Calculated properties

Compound; Space group; System; Method; Remark; Result
CsYCdCl6; P312; -; r²SCAN; -; static permittivity 6
hexagonal BaAu2Cu3; P6/mmm; -; HSE; -; energy of formation -0.2 eV per atom
tetragonal CaAg5Si; P4/mmm; -; LDA (VWN); -; density of states within about 0.2 eV of the Fermi level 0.340 states/eV per atom
monoclinic Ca2MnN2; C2/m; -; r²SCAN; -; largest spin moment on one atom 2.209 μB
cubic VCu3; Pm-3m; cell parameters taken from VIr3; WC; -; "density of states within about 0.2 eV of the Fermi level 0.657 states/eV per atom; mean Fermi velocity 3.673 10⁵ m/s; spin polarisation near the Fermi level -3.46 %; largest spin moment on one atom 2.152 μB"
rhombohedral LuCdPO; R-3m; -; r2SCAN+D3(BJ)-ATM; -; lowest optical phonon at the zone centre (negative if imaginary) 74.23 cm⁻¹
tetragonal K2CaGeO4; I-4; -; SevenNet-l3i5 (machine-learned potential); -; energy of formation -2.1 eV per atom
orthorhombic MoWNb2S4Se4; Pmm2; -; HSE03; doubtful: it includes the strain energy of another functional's geometry; energy of mixing from MoNbS2Se2 and WNbS2Se2 in the P-6m2 structure -1.811 meV/atom
monoclinic Cs5F4Cl; C2/m; [100]–[010] shear strain: +2.25%; r²SCAN; -; "lowest optical phonon at the zone centre (negative if imaginary) 33.60 cm⁻¹; mean electronic relative permittivity 2.309; long-wavelength refractive index (mean over directions) 1.520"
cubic MgHfAg2; Fm-3m; -; r²SCAN; -; volume 18 Å³ per atom
Ni2BiPTe2; Pm; -; HSE; -; density of states within about 0.4 eV of the Fermi level 0.351 states/eV per atom
monoclinic WV2C3; Cm; -; BEEF-vdW; -; density of states within about 0.2 eV of the Fermi level 0.854 states/eV per atom
monoclinic Fr2RbK3H6; Cm; -; MGGAC; -; hole mass (harmonic mean over directions) 0.960 m_e
hexagonal YMoB4; P6/mmm; -; r²SCAN; -; "density of states within about 0.2 eV of the Fermi level 0.274 states/eV per atom; Drude plasma energy (mean over directions) 5.610 eV; Drude plasma energy (in the basal plane) 6.043 eV; Drude plasma energy (along c) 4.625 eV; resistivity times mean free path, ρλ (mean over directions) 10.78 10⁻¹⁶ Ω m²; resistivity times mean free path, ρλ (in the basal plane) 9.495 10⁻¹⁶ Ω m²"
monoclinic Hg2AtBr3; Cm; -; r2SCAN+D4; doubtful: it includes the strain energy of another functional's geometry; energy of mixing from HgAt2 and HgBr2 in the Cmc21 structure 2.210 meV/atom
Fr2CsRbPt2H4; Amm2; -; HSE; -; volume 27 Å³ per atom
α-BaZrP2O8; C2/m; -; HSE; -; mean distance from the Zr site to its 6 nearest neighbours 2.071 Å
Y2ScGa6; P6/mmm; -; r²SCAN; -; density of states within about 0.2 eV of the Fermi level 0.395 states/eV per atom
CsRb2BiF6; R3; -0.5% biaxial strain in the (0001) plane; HSEsol; -; volume 23 Å³ per atom
MgCd2SeSTe; Cm; +2% biaxial strain in the (001) plane; r²SCAN; -; lowest optical phonon at the zone centre (negative if imaginary) 49.47 cm⁻¹
Ba2CaO3; C2/c; +1.2% shear strain between [001] and [010]; LDA; -; calculated band gap 3.0 eV
rhombohedral BAlNAs; R3m; -; HSE; -; density of states within about 0.2 eV of the Fermi level 0.134 states/eV per atom
hexagonal TaCuSn; P63/mmc; -; PET-OMAD-S (machine-learned potential); -; volume 16 Å³ per atom
tetragonal LaRuCoB2; I-4m2; -; PET-OMat-S (machine-learned potential); -; lowest optical phonon at the zone centre (negative if imaginary) 100.1 cm⁻¹